Computed values

With DFT (r2SCAN), we obtain for NO2Zr5 (space group C2/c) a mean Bader atomic volume of zirconium of 17.4 Å^3, a mean Bader atomic volume of oxygen of 10.5 Å^3 and a mean Bader atomic volume of nitrogen of 12.3 Å^3.